DFT results

MgZnSe2 [P-4m2, tetragonal], iridium replacing magnesium, alloy with ordered site occupancies, growth conditions best suited to forming the defect, μ_Ir − μ_Ir(elemental) = 0 eV, μ_Mg − μ_Mg(elemental) = -2.33 eV
functional: r²SCAN+rVV10 with HSE06 band edges
remark: an unsure finite-size correction; not checked against measurements
formation energy with Fermi level at valence band top (charge +3): 1.01 eV
formation energy with Fermi level at valence band top (charge -3): 11.58 eV

a-SiO2 terminated by OH at an areal density of 4.1 nm⁻², band of the N-C stretch of CH2 bonded to C and N (mixed with the N-C stretch of CH3 bonded to N; the higher in wavenumber of 2 such; one mode per cell) at the reacting site before the step (O)2Hf(NEtMe)2* + H2O → (O)2Hf(NEtMe)(OH)* + HNEtMe (earlier: Hf(NEtMe)4 binds at O-H and loses NEtMe as HNEtMe, then the grafted group loses NEtMe as HNEtMe to another O-H), 1.5 nm² per periodic cell
functional: r²SCAN+rVV10
remark: such values missed their lab check in r2SCAN+rVV10; one small patch, and a learned potential made the glass
harmonic wavenumber: 1161 cm-1